* SiS2 [P21/c], Bi substituting for S (site 2 of 2), 1 in 24: rVV10 net spin magnetisation per cell 1 μ_B, largest local magnetic moment (spin contribution) 0.304 μ_B
* chalcopyrite CuInS2 [I-42d], W substituting for In, 1 in 10: GGA-PBEsol net spin magnetisation per cell 1.074 μ_B, largest local magnetic moment (spin contribution) 0.508 μ_B
* Heusler GaCo₂Fe: PBEsol+DMFT largest long-lived d-shell local moment in the paramagnetic state 2.579 μ_B, largest instantaneous d-shell moment m_inst 2.785 μ_B
* tetragonal HfRb₂ClBr₅ [I4mm, no. 107], neutral Br-on-Cl antisite, 36-site supercell, all Δμ = 0 relative to the elemental phases: MACE-MPA-0 (machine-learned potential) formation energy E_f 0.5 eV
* monoclinic SnMgLi₂Se₃S [Pc, no. 7]: SevenNet-0 (machine-learned potential) aggregate shear-wave velocity V_S 1.855 km s⁻¹, Debye temperature from elastic constants 210.0 K
* monoclinic ZrMnLi₂Se₄ [P2/m, no. 10], neutral Zr-on-Li antisite (site 1 of 2), 32-site supercell, all Δμ = 0 relative to the elemental phases: GGA-PBEsol (remark: not the ground state) formation energy E_f -0.1 eV
* Sc2BiSbTe6 [Pm]: rVV10 isotropic shear modulus μ (Hill approximation) 20.07 GPa, E_VRH 50.43 GPa, Hill-averaged Poisson ratio 0.256, direction-averaged hole mass m_h (harmonic mean) 0.550 m_0
* monoclinic Ag₆Ca₅Sr [P2/m, no. 10], neutral Sr-on-Ca antisite (site 3 of 3), 24-site supercell, all Δμ = 0 relative to the elemental phases: HSE06 (remark: doubtful: it includes the strain energy of another functional's geometry) formation energy E_f 0.3 eV